First-principles data

amorphous SiO2 with a surface OH concentration of 4.1 × 10¹⁴ cm⁻², etch step (*O)2SiF2 + HF(g) → (*O)SiF3 + *OH (HF breaking the Si-O back bond, with a neighbouring group of the surface as the proton's relay; once the site has reacted with 1 HF), initial Si site coordination: 2 F at 1.57/1.58 Å + 2 O at 1.59/1.61 Å, A_cell = 1.45 nm² / r2SCAN+rVV10 (remark: one patch of a glass that a learned potential made; one site of one small amorphous model; the surface is metastable, as it has a lower form) / lower bound on the transition state's imaginary frequency: 1077 cm-1